Calculated properties

1. diamond cubic Si (space group Fd-3m), Sb on Si's site next to Te on Si's site, charge +1, atom: Te with 6 Si at 2.54 to 3.20 Å and 1 Sb at 3.27 Å, part of the defect: PBEsol ΔSCF on r2SCAN geometries (remark: such values missed their lab check, which had only other elements; one k-point can split like atoms by about 0.3 eV) Te 3d BE shift referenced to the tellurium-on-silicon defect with charge +2 -1.18 eV